Calculated properties

o-hafnium oxide (space group Pca21, orthorhombic), complex of substitutional titanium on the hafnium site and an oxygen vacancy (Ti(Hf)–V(O)), charge -2, spin 1, on the O site with 4 Hf at a mean 2.18 Å, about C1 symmetry, nucleus: Hf with 6 O at 2.06 to 2.32 Å, 3.32 Å from the atom with the most spin / PBEsol on HSE06 geometries (remark: hardly checked against measurements for such a metal; the electron may be partly the host's own; the isotropic part lacks core polarization) / ¹⁷⁷Hf Fermi contact hyperfine interaction -5.14 MHz / ¹⁷⁷Hf dipolar HFC A_dip (A∥ = A_iso + 2A_dip) 0.66 MHz
HZO (space group Pc, monoclinic), complex of substitutional silicon on the hafnium site and substitutional silicon on the hafnium site (Si(Hf)–Si(Hf)), polar orthorhombic phase, Hf and Zr in alternate (001) planes, charge -1, spin 1/2, about C1 symmetry, nucleus: Hf with 7 O at 2.04 to 2.33 Å, 3.53 Å from the atom with the most spin / HSE06 hybrid DFT (remark: hardly checked against measurements for such a metal; this charge is never the stable one; the isotropic part lacks core polarization) / ¹⁷⁷Hf Fermi contact hyperfine interaction 7.59 MHz / ¹⁷⁷Hf dipolar HFC A_dip (A∥ = A_iso + 2A_dip) -0.34 MHz
hafnon (hafnium silicate), complex of a silicon-on-hafnium antisite and a hafnium vacancy (Si(Hf)–V(Hf)), charge -1, spin 1/2, about C1 symmetry, nucleus: Hf with 8 O at 2.10 to 2.26 Å, 4.55 Å from the atom with the most spin / r2SCAN on HSE06 geometries (remark: the isotropic part lacks core polarization) / ¹⁷⁷Hf Fermi contact hyperfine interaction -1.28 MHz / ¹⁷⁷Hf dipolar HFC A_dip (A∥ = A_iso + 2A_dip) -0.05 MHz